Calculated properties

1. InSbS3 in C2/m: r2SCAN+D3(BJ) directionally averaged hole effective mass (harmonic mean) 0.788 m₀
2. Ba2Al3GaSe8 in Pm: AM05 directionally averaged hole effective mass (harmonic mean) 0.821 m₀
3. Na4Lu4SeS7 in R3m: DFT-PBEsol directionally averaged hole effective mass (harmonic mean) 0.460 m₀, mixing energy relative to NaLuSe2 and NaLuS2 in the R-3m structure 3.503 meV/atom
4. NaAcPb2S4 in I4/mmm: DFT-PBEsol directionally averaged hole effective mass (harmonic mean) 0.134 m₀, shear modulus (VRH average) 27.58 GPa, VRH Young's modulus 70.77 GPa, elastic stiffness coefficient c11 138.9 GPa, elastic stiffness coefficient c12 19.17 GPa
5. Cu2ZnSiS3Te in Cm: DFT (LDA) directionally averaged hole effective mass (harmonic mean) 0.707 m₀
6. MgTa2Se4 in Pnnm: SOGGA directionally averaged hole effective mass (harmonic mean) 0.696 m₀, shear modulus (VRH average) 49.96 GPa, VRH Young's modulus 124.6 GPa, highest Γ-point phonon frequency of the simulation cell 342.7 1/cm, ν_VRH 0.247, isotropic aggregate VP 4.204 km s⁻¹
7. Mg6Te5Se in C2/m: DFT-r2SCAN (remark: doubtful) directionally averaged hole effective mass (harmonic mean) 0.352 m₀
8. Al2S2Te in I41md: MS0 directionally averaged hole effective mass (harmonic mean) 1.881 m₀
9. MgAlGaHfO6 in R3: r2SCAN-L (remark: doubtful) directionally averaged hole effective mass (harmonic mean) 2.940 m₀
10. MgCd3TeSe3 in R3m: DFT-r2SCAN directionally averaged hole effective mass (harmonic mean) 0.324 m₀, shear modulus (VRH average) 15.16 GPa, VRH Young's modulus 41.16 GPa, mixing energy relative to MgCd3Te4 and MgCd3Se4 in the P-43m structure 12.27 meV/atom, ν_VRH 0.357, isotropic aggregate VP 3.673 km s⁻¹
11. Al5Ga3Ge4O20 in P1: DFT-PBEsol directionally averaged hole effective mass (harmonic mean) 2.844 m₀, median ħω of optical transitions 10.67 eV, mixing energy relative to Ga2GeO5 and Al2GeO5 in the Pnnm structure 2.409 meV/atom
12. Al3Ga2NP4 in P1: DFT-r2SCAN (remark: doubtful) directionally averaged hole effective mass (harmonic mean) 0.424 m₀
13. Ta2RuNiSi2 in R3m: HISS (remark: doubtful) directionally averaged hole effective mass (harmonic mean) 0.778 m₀
14. Pb5Se4Te in I4/mmm: BEEF-vdW directionally averaged hole effective mass (harmonic mean) 0.161 m₀
15. GaB3N3P in P3m1: optPBE-vdW directionally averaged hole effective mass (harmonic mean) 0.374 m₀
16. KLi2AsBr6 in R-3: DFT-PBEsol directionally averaged hole effective mass (harmonic mean) 2.225 m₀, shear modulus (VRH average) 7.61 GPa, VRH Young's modulus 19.24 GPa, elastic stiffness coefficient c11 33.61 GPa, elastic stiffness coefficient c12 10.04 GPa
17. MgZn3Se3Te in R3m: DFT-PBEsol directionally averaged hole effective mass (harmonic mean) 0.257 m₀, shear modulus (VRH average) 21.65 GPa, VRH Young's modulus 57.43 GPa, elastic stiffness coefficient c11 91.51 GPa, elastic stiffness coefficient c12 39.34 GPa
18. CaS2C2O6F6 in R-3, sheet, 1 layer: mBEEF directionally averaged hole effective mass (harmonic mean) 5.628 m₀
19. Cs5AuP2 in R-3m: DFT-PBEsol directionally averaged hole effective mass (harmonic mean) 0.610 m₀, shear modulus (VRH average) 7.28 GPa, VRH Young's modulus 19.34 GPa, elastic stiffness coefficient c11 32.11 GPa, elastic stiffness coefficient c12 16.40 GPa, elastic stiffness coefficient c13 6.84 GPa
20. KHBr2 in P6_3/mmc: optPBE-vdW directionally averaged hole effective mass (harmonic mean) 1.566 m₀
21. AgZn2AlSe4 in Fmm2: optPBE-vdW directionally averaged hole effective mass (harmonic mean) 0.277 m₀
22. AlPSiS in P3m1, free-standing 2D crystal, 1 layer: rVV10 directionally averaged hole effective mass (harmonic mean) 2.336 m₀
23. Po2Bi2S in R-3m, free-standing 2D crystal, 2 layers: SG4 directionally averaged hole effective mass (harmonic mean) 0.211 m₀
24. zirconium diselenide (ZrSe2) in R-3m: vdW-DF-cx directionally averaged hole effective mass (harmonic mean) 0.244 m₀
25. CuAl2AsSe2 in I-4m2: DFT-PBEsol directionally averaged hole effective mass (harmonic mean) 0.305 m₀, shear modulus (VRH average) 31.72 GPa, VRH Young's modulus 83.12 GPa, elastic stiffness coefficient c11 126.2 GPa, elastic stiffness coefficient c12 35.52 GPa
26. ReSeTe in P-1, sheet, 1 layer: rVV10 directionally averaged hole effective mass (harmonic mean) 0.753 m₀
27. YAlN2 in P4/mmm: HLE16 directionally averaged hole effective mass (harmonic mean) 0.288 m₀
28. MoSSe in Pnnm, free-standing 2D crystal, 2 layers: rVV10 directionally averaged hole effective mass (harmonic mean) 1.194 m₀
29. Pb2ZnO2Cl2 in C2/m: rev-vdW-DF2 directionally averaged hole effective mass (harmonic mean) 1.064 m₀
30. Ca2H3F in Pmc2_1: DFT-r2SCAN (remark: doubtful) directionally averaged hole effective mass (harmonic mean) 2.388 m₀
31. In4AlAsSb4 in Imm2: DFT-r2SCAN (remark: doubtful: the gap is so narrow that the bands may be inverted) directionally averaged hole effective mass (harmonic mean) 0.058 m₀
32. K2RbTlCd2Si2S8 in P222: MGGAC directionally averaged hole effective mass (harmonic mean) 1.767 m₀